Calculations on CuNb$_2$Sb$_3$ in P-4m2 with AM05 (remark: doubtful: it includes the strain energy of another functional's geometry) yield a formation energy per atom of -0.2 eV/atom.